BiOF2 (P-1); HSE06+D3; atomic volume 16.5 Å^3/atom
IrTa5Si2 (I4/mcm); r²SCAN; magnetic moment per atom 0.00 μB per atom
La2Ba2NaAsS4 (C2/m); r²SCAN; incompressibility 46 GPa
PbBaCs2F6 (P2_1/c); r2SCAN+rVV10; calculated density 5.24 g/cm3; atomization energy per atom 4.40 eV/atom
Co3MnTi2Sb3 (Imm2); r²SCAN (remark: the magnetic order is undecided); largest local moment 3.73 μB; saturation magnetization 0.23 T; absolute value of the spin polarization at EF 100 %; ferromagnetic stabilization energy relative to the lowest competing magnetic order 3 meV per magnetic atom
Li2La2PdPt3O8 (Pmm2); r²SCAN; magnetic moment per atom 0.00 μB per atom
ZnSb3O8 (P-42_1m); r²SCAN; atomic volume 11.9 Å^3/atom
Zn4Hg3Se7 (P6_3), temperature: 300; r²SCAN; highest principal lattice thermal conductivity (LTC) at room temperature from an r2SCAN phonon BTE calculation 1.02 W/m·K; isotropic average of the lattice thermal conductivity tensor at room temperature without isotopic disorder (phonon Boltzmann equation, r2SCAN meta-GGA) 0.81 W/m·K; 4ph scattering rate Γ_4ph normalised by the total rate for heat-carrying modes at room temperature (BTE with r2SCAN force constants) 27.9 %; mean free path above which phonons carry half of the heat at room temperature (Boltzmann transport, r²SCAN) 42.6 nm; lattice thermal conductivity along the a axis at room temperature from the Boltzmann transport equation with r2SCAN 0.69 W/m·K; b-axis lattice thermal conductivity at room temperature from the Boltzmann transport equation with r2SCAN 0.69 W/m·K
Cd2Pt5Ti (P4/mmm); r²SCAN; modulus of rigidity (G) 75 GPa; modulus of elasticity 199 GPa
ZrScTe3 (R3m); r²SCAN; calculated density 5.64 g/cm3; ΔE vs. competing phases 80 meV atom⁻¹; atomization energy per atom 4.49 eV/atom; total density of states (TDOS) at EF 0.51 per eV per atom
VTi3B6 (Amm2); r²SCAN; formation enthalpy -1.03 eV/atom
Be3WMg2C4 (P-3m1); HSE06; atomic volume 9.9 Å^3/atom